| crystal | case | theory | remark | result |
|---|---|---|---|---|
| w-aluminum nitride | substitutional yttrium on the aluminum site next to substitutional boron on the aluminum site, charge -1, spin 1/2, about Cs symmetry, nucleus: Al with 4 N at 1.85 to 1.90 Å, 4.6 Å from the atom with the most spin | HSE06 | - | aluminum-27 nuclear quadrupole coupling eQV_zz/h 2.45 MHz; EFG asymmetry parameter η 0.53; ∫(ρ↑ − ρ↓) dV over the atom's Voronoi cell 0.007 electrons; local s-channel spin population (PAW-sphere projection) 0.001 electrons; site-projected net spin of p character (PAW sphere) 0.002 electrons; d-orbital spin population in the atom's PAW sphere 0.001 electrons |
| sapphire (alumina) | substitutional yttrium on the aluminum site next to substitutional gallium on the aluminum site, charge -1, spin 1/2, about C1 symmetry, nucleus: Al with 6 O at 1.70 to 2.05 Å, 3.82 Å from the atom with the most spin | r2SCAN on HSE06 geometries | this charge is never the stable one | aluminum-27 nuclear quadrupole coupling eQV_zz/h -13.3 MHz; ∫(ρ↑ − ρ↓) dV over the atom's Voronoi cell 0.005 electrons |